1. CsBaVS₄ (#11): DFT (PBE) density 3.27 g/cm3, cohesion energy 4.33 eV atom⁻¹
2. Sc₂NiAl₃ (#194): DFT (r2SCAN) density 3.82 g/cm3, energy above the lowest-energy combination of other phases 11 meV per atom, cohesion energy 4.52 eV atom⁻¹
3. Li₂CoOSe (#26): DFT (r2SCAN) magnetic moment per atom 0.0 μB per atom
4. BaCd(SO4)2 (P-3): hybrid DFT (HSE06) enthalpy of formation -1.9 eV atom⁻¹
5. CdNiTc₂O₆ (#7): r2SCAN+U density 6.94 g/cm3, energy above the lowest-energy combination of other phases 51 meV per atom
6. Tl₂PdSnSe₄ (#140): hybrid DFT (HSE06) theoretical minimum vertical gap between the valence and conduction bands 1.42 eV
7. poitevinite (CuSO₄·H₂O): DFT (PBE) maximum local magnetic moment 0.65 μB, net magnetization 0.00 T, energy advantage of parallel spin alignment over the best alternative arrangement -2 meV per magnetic atom
8. cubic rubidium selenide: HSE06, on r2SCAN+rVV10's cells linear pressure coefficient of Eg from HSE06 128 meV per GPa, volume deformation potential aV of the HSE06 gap -2.10 eV
9. orthorhombic barium metasilicate: DFT (PBE) mean atomic volume 17 Å³/atom
10. PbF4 (I4/mmm): hybrid DFT (HSE06) theoretical energy band gap 3.8 eV
11. potassium aluminate (#92): DFT (r2SCAN) magnetic moment per atom 0.0 μB per atom
12. YbBrCl (Pnma): hybrid DFT (HSE06) theoretical minimum vertical gap between the valence and conduction bands 3.32 eV